DFT results

When PbBi2TiO6 (R3) is calculated with HSE06, the energy of formation is -1.63 eV per atom.